First-principles data

crystal & symmetry & theory & result \\
\hline
As$_{2}$OS$_{2}$ & No. 129 & vdW-DF-cx & formation energy from the elements -0.37 eV atom⁻¹ \\
langbeinite-type Cs$_{2}$Ca$_{2}$Be$_{3}$F$_{12}$ & - & a fit to the RPA's screening (on r2SCAN's bands) & screening parameter 1.38 Å⁻¹ \\
Ba$_{6}$ZrS$_{8}$ (barium zirconium sulfide) & No. 225 & r²SCAN & phononic thermal conductivity κ$_{ph}$ parallel to the crystallographic a axis at 300 K from the BTE at the r2SCAN level 2.42 W/(m·K); r2SCAN lattice thermal conductivity κ$_{L}$ in the b direction at 300 K from the phonon Boltzmann equation 2.42 W/(m·K); κ$_{L}$ along c at 300 K (r2SCAN-BTE) 2.42 W/(m·K); κ-weighted median phonon MFP (r2SCAN, BTE, 300 K) 85.6 nm; isotopically pure average lattice thermal conductivity at 300 K (r2SCAN, BTE) 2.42 W/(m·K); proportion of heat-carrying phonon scattering due to four-phonon interactions in an r2SCAN BTE calculation at 300 K 5.0 % \\
Zn$_{8}$TeSe$_{7}$ & No. 216 & r²SCAN & largest principal value of the r2SCAN BTE lattice thermal conductivity tensor at 300 K 13.54 W/(m·K); isotopically pure average lattice thermal conductivity at 300 K (r2SCAN, BTE) 14.22 W/(m·K); proportion of heat-carrying phonon scattering due to four-phonon interactions in an r2SCAN BTE calculation at 300 K 14.7 %; κ-weighted median phonon MFP (r2SCAN, BTE, 300 K) 149.0 nm; phononic thermal conductivity κ$_{ph}$ parallel to the crystallographic a axis at 300 K from the BTE at the r2SCAN level 13.54 W/(m·K); r2SCAN lattice thermal conductivity κ$_{L}$ in the b direction at 300 K from the phonon Boltzmann equation 13.54 W/(m·K) \\